Formula, Symmetry, System, Functional, Remark, Result
Al3Sc, Pm-3m, "free-standing 0.71 nm thick (111) film, 3 atomic layers, 300 K, current along [1-21]", r²SCAN, not checked against measurements; very sensitive to the Fermi level, width-normalized ballistic conductance at ΔE_F = -0.2 eV 4.36 G₀/nm; width-normalized ballistic conductance at ΔE_F = -0.1 eV 2.52 G₀/nm; width-normalized ballistic conductance at ΔE_F = +0.1 eV 4.38 G₀/nm; width-normalized ballistic conductance at ΔE_F = +0.2 eV 5.35 G₀/nm
wurtzite GaN, -, "boron-nitrogen pair (B_Ga–N_i), charge +2, spin 1/2, about Cs symmetry, nucleus: Ga with 4 N at 1.91 to 1.94 Å, 4.05 Å from the atom with the most spin", PBEsol on HSE06 geometries, the isotropic part lacks core polarization, Fermi contact term for ⁶⁹Ga 24.7 MHz; anisotropic part (A∥ − a_iso)/2 of the ⁶⁹Ga hyperfine interaction 2.43 MHz
the gas-phase dissociation Si2F6 → SiF3SiF2 + F, -, parent molecule: hexafluorodisilane, ωB97M-V//ωB97X-D3(BJ), not checked against measurements, 0 K bond dissociation energy 6.82 eV
diamond (C), -, "silver on a lattice site (Ag_C), under the most favourable growth conditions for the dopant, Δμ_Ag = 0 eV and Δμ_C = 0.12 eV relative to the elemental phases", r2SCAN with HSE06 band edges, not converged with the cell's size; not checked against measurements, defect formation energy at the valence band maximum (q = +1) 13.07 eV; defect formation energy at the valence band maximum (q = 0) 14.71 eV; defect formation energy at the valence band maximum (q = -1) 18.21 eV; defect formation energy at the valence band maximum (q = -2) 22.75 eV; formation energy ΔE_f with the Fermi level at the center of the bandgap 14.71 eV
monoclinic (P21/c) Hf0.5Zr0.5O2 with N on 1.56% of the anion sites and F on 1.56% of the anion sites, -, "zero stress, one Hf16Zr16O62NF special quasirandom structure (SQS)", HSE, -, one third of the trace of the static dielectric tensor at fixed strain 18.0; smallest principal component of the clamped static dielectric tensor 15.3; middle principal static relative permittivity at fixed strain 18.6; highest principal static k value at fixed strain 20.0
hexagonal GaN (P63mc) with Si substituting for 2.78% of the Ga atoms (1.2×10²¹ cm⁻³), -, "periodic neutral impurities, r2SCAN lattice of the undoped host, spin-orbit coupling neglected", TASK on r2SCAN geometries, not checked against measurements, Fermi energy measured from the bottom of the conduction band for rigid filling of the undoped host bands with as many electrons 1.325 eV; density of states at the Fermi energy for a rigid-band model of the pristine host with equal electron density 2e+21 per eV per cm³
ZnInGaO4, R3m, interstitial Au, r2SCAN with HSE06 band edges, a lower state may be missing; the guest may have taken a host atom's site; an unsure finite-size correction, "ZPL of the conduction-band-to-defect transition (initial charge state +3) 1.79 eV; Franck-Condon shift d_FC for capture of an electron by a center of charge +3 1.15 eV; average phonon energy ⟨ħω⟩ for electron trapping at a defect of charge +3 42 meV; HR factor S, lower limit (e⁻ capture, charge state +3) 27.1; classical NMP barrier (e⁻ capture, initial charge state +3) 0.09 eV; full width at half maximum of the emission band at room temperature for electron capture at charge +3 0.63 eV"
Ti-alloyed polar Pca2₁ Hf0.5Zr0.5O2 with Ti on 6.25% of cation sites, -, "(001) layer biaxially strained by -3%, one Hf15Zr15Ti2O64 quasirandom cell, no configurational averaging", r2SCAN+rVV10, -, mean Born dynamical charge of Ti 5.19 e; mean Born dynamical charge of Hf 5.28 e; mean Born dynamical charge of Zr 5.37 e; mean Born dynamical charge of O -2.66 e